r2SCANh predicts that Sr6Ca2N4Se [R3m] ((0001)-plane biaxial strain: +1.6%, cell clamped out of plane) has a calculated smallest direct gap of 0.932 eV.

r2SCAN+D3(BJ) predicts that BiSbTe3 [P2/m] (at 1 gigapascals) has a lowest optical phonon at the zone centre (negative if imaginary) of 36.87 cm⁻¹.

PET-MAD-S 1.6 (machine-learned potential) predicts that Zr3RhIn3Ge2 [P-62m] (remark: doubtful: the cell is unstable against strain in DFT) has a shear modulus (Hill average) of 36.32 GPa, a Young's modulus (Hill average) of 98.32 GPa, an elastic constant C11 of 143.6 GPa, an elastic constant C12 of 95.65 GPa, an elastic constant C13 of 91.91 GPa and an elastic constant C33 of 161.3 GPa.

PET-OMAD-S (machine-learned potential) predicts that In2GaSb3 [Imm2] has a formation energy of -0.08 eV/atom.

r2SCAN+rVV10 predicts that InCoCu2Sn8 [I4/mmm] has a volume of 23.0 Å³/atom.

r2SCAN meta-GGA predicts that ZrTiNi6 [Cmmm] has a density of 8.371 g/cm³, a mean distance to the nearest neighbour of 2.520 Å, a lattice constant a of 5.140 Å, a lattice constant b of 7.343 Å, a lattice constant c of 5.164 Å and a mean distance from Ti to its 12 nearest neighbours of 2.565 Å.

r2SCAN meta-GGA predicts that Nb2Ta [C2/m] (+1.5% uniaxial strain along [100]) has a lattice constant a of 4.734 Å, a lattice constant b of 4.631 Å, a lattice constant c of 5.480 Å, a density of 11.23 g/cm³, a mean distance to the nearest neighbour of 2.834 Å and a shortest distance from Ta to its first shell of neighbours of 2.851 Å.

LC-ωPBE predicts that ZrMo2O8 [C2/c] has a calculated smallest direct gap of 9.932 eV.

PET-MAD-S 1.6 (machine-learned potential) predicts that AlScIrPt [F-43m] has a volume of 15.5 Å³/atom.

GGA-PBEsol predicts that LaLuNSeF [C2/m] (remark: doubtful: the cell and its end members may not have kept one structure) has an energy of mixing from La2NSeF and Lu2NSeF in the C2/m structure of 56.62 meV/atom.

GGA-PBEsol gives Ga2AlAsSe3 [Cm] a calculated band gap of 0.40 eV.

r2SCANh gives Ca2PF [Pmmn] (biaxially strained by +1% in the (001) plane) a calculated band gap of 2.05 eV.

PET-OMat-S (machine-learned potential) predicts that Zn5S2SeTe2 [R3m] has a bulk modulus of 52 GPa.

GGA-PBEsol gives Cs2AgRhCl6 [Fm-3m] (on the lattice of Cs2KRhCl6) a calculated smallest direct gap of 0.382 eV.

optB88-vdW predicts that Na2InGaH4 [Amm2] has a volume of 16.2 Å³/atom.

mBEEF gives Sr2ZnCd3Al2Si2 [C2] a density of states within about 0.4 eV of the Fermi level of 0.233 states/eV per atom.